First-principles data

With r2SCAN ΔSCF on HSE06 geometries, we obtain for an O atom (bonded to 3 Ga at 1.86 to 1.96 Å; 3.0 Å from the defect's centre; 3.1 Å into the β-Ga2O3 from the interface) at an O vacancy (charge 0; 3.1 Å into the β-Ga2O3 from the interface) in a stack of amorphous Al2O3 on the (-201) surface of β-Ga2O3 (remark: atoms' shifts narrowly missed their lab check; one small model of the interface; the glass has partly ordered) an O 1s CLS vs. the same atom with the defect absent of -0.03 eV.